Simulation summary

r2SCAN on HSE06 geometries gives Zn-site Mo (Mo_Zn) in wurtzite OZn in P6_3mc, No. 186 (charge +2, spin 1, about C3v symmetry, nucleus: Zn with 4 O at 1.96 to 2.03 Å, 3.45 Å from the atom with the most spin, mean of 3 alike) (remark: the isotropic part lacks core polarization) an isotropic hyperfine coupling constant of ⁶⁷Zn of 6.32 MHz and a Zn-67 anisotropic HFCC A_dip (A∥ = A_iso + 2A_dip) of 0.28 MHz.

DD-PBE0 on HSE06 geometries predicts that the Hf-Zn pair (Hf_Al–Zn_Al) in wurtzite AlN (charge -1, spin 1/2, about Cs symmetry, nucleus: Zn with 4 N at 2.00 to 2.05 Å, part of the defect, 3.05 Å from the atom with the most spin) (remark: the isotropic part lacks core polarization) has an isotropic hyperfine coupling constant of ⁶⁷Zn of -0.15 MHz and a Zn-67 anisotropic HFCC A_dip (A∥ = A_iso + 2A_dip) of 0.07 MHz.

DD-PBE0 on HSE06 geometries gives the Mg-Zn pair (Mg_Ga–Zn_Ga) in wurtzite GaN in P6_3mc, No. 186 (charge 0, spin 1, about Cs symmetry, nucleus: Zn with 4 N at 1.97 to 2.08 Å, part of the defect, 2.08 Å from the atom with the most spin) (remark: probably depends on the cell's size; the isotropic part lacks core polarization) an isotropic hyperfine coupling constant of ⁶⁷Zn of -29.9 MHz and a Zn-67 anisotropic HFCC A_dip (A∥ = A_iso + 2A_dip) of 2.51 MHz.

HSE06 gives Tc on the Ga site in InGaZnO4 in No. 10 (Ga and Zn ordered in rows, charge +1, spin 3/2, about Cs symmetry, nucleus: Zn with 4 O at 1.96 to 2.02 Å, 3.41 Å from the atom with the most spin, mean of 2 alike) (remark: the isotropic part lacks core polarization) an isotropic hyperfine coupling constant of ⁶⁷Zn of 4.21 MHz and a Zn-67 anisotropic HFCC A_dip (A∥ = A_iso + 2A_dip) of 0.31 MHz.